Simulation summary

Formula & System & Functional & min. d(H–Ir), adsorbate H to surface Ir [angstrom] \\
\hline
atomic hydrogen on the bare Ir(111) surface & surface concentration 0.98E14 cm-2 & RPBE & 1.60 \\